| formula | case | theory | remark | C_Q(¹⁷O) [MHz] |
|---|---|---|---|---|
| amorphous InGaZnO4 of low density (5.53 g/cm³) | O atom (bonded to 3 In and 1 Zn; 2.66 Å from the defect) at an O vacancy (charge 0; the missing O was bonded to 3 In and 1 Zn; nearest metals In at 1.7 Å, Zn at 2.0 Å, In at 2.5 Å, In at 2.9 Å and In at 2.9 Å) | HSE06 on r²SCAN geometries | such values missed their lab check; a learned potential made the glass | -3.59 |